Computed values

* Sc12Fe6Ga [Im-3]: r2SCAN magnetic polarization J 0.26 T, spin polarization at the Fermi level -21 %
* C10H19N2O4P [P21]: r2SCAN+rVV10 crystallographic density Dx 1.38 g/cm^3
* Cs2PdRh2S4 [Fmmm, #69]: r2SCAN+rVV10 shifted to the HSE06 gap refractive index extrapolated to infinite wavelength 2.83, electronic dielectric constant 8.03, refractive index at a wavelength of 589 nm 2.82, long-wavelength birefringence 0.849, birefringence Δn at 589 nm 0.360, threshold energy for direct absorption of 1 per micrometer 1.29 eV
* Sc6RuPd [I4/mmm, #139]: r2SCAN imaginary dielectric function ε2 (interband only) at 0.5 eV 58, imaginary dielectric function ε2 (interband only) at 0.75 eV 43, imaginary dielectric function ε2 (interband only) at 1 eV 33, imaginary dielectric function ε2 (interband only) at 1.25 eV 23, imaginary dielectric function ε2 (interband only) at 1.5 eV 16, imaginary dielectric function ε2 (interband only) at 2 eV 12
* Sr2NiRh3Sn4 [P-4m2, #115]: r2SCAN electronic density of states N(EF) with SO coupling 0.68 per eV per atom
* C2H3Cd2N3O5S [C2/c, #15]: r2SCAN+rVV10 m*_DOS (electrons) 0.59 m₀, 300 K effective density of conduction-band states NC 1.1e+19 per cm³, energy separation between the two lowest conduction bands 0.81 eV, effective hole mass 9.4 m₀, DOS effective mass m*_DOS (holes) 10 m₀, VB effective density of states at 300 K 8.5e+20 per cm³
* LiTl2SbO6 [R3, #146]: r2SCAN conduction-band effective mass parallel to the ab plane 0.26 m₀, electron effective mass along the c axis 0.29 m₀
* Mg6RhAg3 [P21/m]: r2SCAN Fermi-level DOS projected onto Rh 4d orbitals (per eV per Rh atom) 0.45, Fermi-level DOS projected onto Ag 4d orbitals (per eV per Ag atom) 0.028